First-principles data

r²SCAN gives an In atom (bonded to 5 O at 2.03 to 2.18 Å) in amorphous oxide of In and Zn in the atomic ratio 5:1 (sample 1, generated by quenching, no defect introduced) (remark: such values missed their lab check, which had only other elements; a learned potential made the glass) a quadrupole coupling C_Q of ¹¹⁵In of -235 MHz and a field-gradient asymmetry η of 0.18.
r²SCAN predicts that an In atom (with a share of the trapped electrons; neighbours O at 2.10, 2.20, 2.36 and 2.37 Å; nearest metal Ga at 2.64 Å; 2.53 Å from the defect) at interstitial H (charge -1; as a hydroxyl; nearest metals Zn at 2.4 Å, Zn at 2.4 Å, In at 2.5 Å, Ga at 2.6 Å and In at 2.6 Å) in amorphous InGaZnO4 (cooled at 270 K/ps) (remark: such values missed their lab check, which had only other elements; a learned potential made the glass; metals trap two of the electrons, and in HSE06 such forms are almost never as stable as charge +1) has a quadrupole coupling C_Q of ¹¹⁵In of -383 MHz and a field-gradient asymmetry η of 0.36.
HSE06 on r2SCAN geometries predicts that an In atom (bonded to 5 O; to 6 O without the defect; 2.18 Å from the defect) at an O vacancy holding one H (charge -1; as H on metal; the missing O was bonded to 3 In and 1 Zn; nearest metals In at 1.9 Å, In at 2.2 Å, In at 2.2 Å, In at 2.4 Å and Zn at 2.9 Å) in a-In–Ga–Zn–O with cation ratio In:Ga:Zn = 4:2:3 (remark: such values missed their lab check, which had only other elements; a learned potential made the glass; it may ionize in a larger cell; metals trap two of the electrons, and in HSE06 such forms are almost never as stable as charge +1) has a quadrupole coupling C_Q of ¹¹⁵In of 204 MHz.
HSE06 on r2SCAN geometries gives an In atom (bonded to 6 O at 2.06 to 2.30 Å) in amorphous oxide of In and Ga in the atomic ratio 1:1 (sample 3, generated by quenching, no defect introduced) (remark: such values missed their lab check, which had only other elements; a learned potential made the glass) a quadrupole coupling C_Q of ¹¹⁵In of -287 MHz.